trigonal Ag2InAlO4 in P-3m1, #164 by r2SCANh -> volume 12.7 Å³ per atom
Ag3CuTeSe in I213 by HSE06+D3 -> volume 20.4 Å³ per atom